AgAuCl4 in C2/c | HSE06+D3 | ΔE$_f$: -0.45 eV/atom
NaCuS in Cmcm | r2SCAN+rVV10 | ΔE$_f$: -0.73 eV/atom
NbMo$_2$Si$_6$ in Fmmm | r2SCAN+rVV10 | ΔE$_f$: -0.47 eV/atom
K6PdTe2 in Immm | r2SCAN+rVV10 | ΔE$_f$: -0.75 eV/atom